ordered Mg0.75Zn0.25Se (Pm-3m)
functional: PBE
remark: doubtful: the cell and its end members may not have kept one structure
energy of mixing from MgSe and ZnSe in the Fm-3m structure: 7.887 meV/atom

Mo4S7Se (P3m1)
functional: HSEsol
calculated widest gap near the Fermi level: 1.087 eV
calculated gap between filled and empty levels: 1.087 eV

ordered GeTe0.25Se0.75 (R3m)
functional: GW (G0W0@PBE)
remark: doubtful: the gap is so narrow that the bands may be crossed or inverted
calculated band gap: 0.06 eV

Bi2InSbTe3Se3, neutral Sb antisite on the Bi site (Sb_Bi) (next to 4 Se and 2 Te) in a sheet, cell size N_atoms = 20
functional: HSE06@PBE
ionization energy: 5.69 eV

Ru4PdNi3Si4 (Pm), neutral Ru vacancy (site 1 of 4), 24-atom cell, from the pure elements
functional: PBEsol
formation energy: 1.22 eV

ZrCuInBi (P4/nmm)
functional: PBE
lattice constant a: 4.168 Å
lattice constant c: 9.830 Å
density: 9.308 g/cm³
mean distance to the nearest neighbour: 2.884 Å
shortest distance between two atoms: 2.785 Å

wurtzite CdSe (11-20) surface, slab thickness = 8.6 Å
functional: PBE
calculated smallest direct gap: 1.603 eV
measured: bulk CdSe (P63mc): band gap = 1.7 eV (300 K)

3R-MoSe2, 2D sheet, 1 layer thick
functional: rev-vdW-DF2
cleavage energy: 0.38 J/m²

MnNiCl2I2 (Cm), 2D sheet, 2 ML
functional: rev-vdW-DF2
remark: doubtful
work function: 5.80 eV

MgY2C2 (P-6m2), Ag substituting for Mg, 1 in 7
functional: PBEsol
remark: doubtful: the average over energy may be far from the value at the Fermi level itself, and can even change the other way
density of states within about 0.4 eV of the Fermi level: 0.306 states/eV per atom

MnSe2O6 (P21/c)
functional: PBEsol
largest spin moment on one atom: 2.673 μB

CdCl2 (R-3m), 2D sheet, 2 ML
functional: HSE06@PBE
electron affinity: 3.91 eV

NbSiC2 (R3m)
functional: PET-OMAD-S (machine-learned potential)
volume: 12.2 Å³ per atom

RuIr (11-20) surface (P-6m2), slab thickness = 5.5 Å
functional: rVV10
remark: doubtful: it includes the strain energy of another functional's geometry
surface energy: 3.40 J/m²

ordered Mg0.5Zn0.5O (11-20) surface (P3m1), slab thickness = 8.2 Å
functional: PBE
electron affinity: 3.18 eV

In4AlP2As3 (100) surface (C2), slab thickness = 4.7 Å
functional: SCAN
remark: doubtful: it includes the strain energy of another functional's geometry
surface energy: 1.03 J/m²

Ta3CN2 (010) surface (Amm2), slab thickness = 4.6 Å
functional: PET-OMat-S (machine-learned potential)
surface energy: 2.73 J/m²

AgAl5 (001) surface (P2/m), slab thickness = 6.9 Å
functional: LDA
work function: 4.22 eV

CuAl3 (P-3m1), neutral Cu vacancy, 36-atom cell, Cu-rich
functional: optB88-vdW
remark: doubtful: it includes the strain energy of another functional's geometry
formation energy: 0.48 eV

BeTiB (11-20) surface (P-6m2), slab thickness = 8.2 Å
functional: PBEsol
density of states within about 0.2 eV of the Fermi level: 0.570 states/eV per atom

CaIn2 (P63/mmc), (11-20) surface, 4.9 Å film
functional: MACE-MPA-0 (machine-learned potential)
surface energy: 0.66 J/m²

La2InGa11 (Cm)
functional: PET-OMat-S (machine-learned potential)
highest zone-centre vibration of the computed cell: 228.3 cm⁻¹

HfO2 (Pca21), (100) surface, 5.3 Å film
functional: PBE
electron affinity: 3.11 eV
measured: HfO2 (phase not stated): electron affinity = 2.7 eV

NaAgSe (P4/nmm), neutral Li interstitial, 24-atom cell
functional: LDA
largest shift of a host atom: 0.292 Å